1. amorphous HfO₂ with 6.7 OH per 100 Å² of surface, tris(cyclopentadienyl)lanthanum adsorbed on a full inhibitor layer of butanethiol (bound by BuSH + OH* → C4H9S* + H2O; 3.3 per nm²), 1.19 nm² cell, gas at 10 Pa: transition-state theory on HSE06-D3(BJ)//r2SCAN+rVV10 (remark: not checked against measurements; one patch of a glass that a learned potential made; with estimated vibrations) log10 θeq of the intact molecule at 250 °C, neglecting reactions -3.4
2. bare TiN(100) surface, reaction GaCl3 → GaCl2* + Cl* at a full inhibitor layer of aniline (bound by aniline → C6H6N* + ½ H2; 4.5 per nm²), less one molecule per cell,, 1.78 nm² cell: rev-vdW-DF2//r2SCAN+rVV10 (remark: not checked against measurements) final-state energy with products adsorbed, relative to reactants at infinite separation -2.27 eV